Computed values

crystal  case  theory  remark  ¹⁷O QCC (C_Q) [MHz]
a-InGaZnO₄ cooled at a rate of 3 × 10¹² K/s  O atom (bonded to 3 In and 1 Ga; 3.33 Å from the defect) at interstitial H (charge +1; as a hydroxyl; nearest metals Ga at 2.5 Å, Ga at 2.5 Å, In at 2.7 Å, In at 2.7 Å and In at 3.0 Å)  HSE06 on r2SCAN geometries  such values missed their lab check; a learned potential made the glass  1.25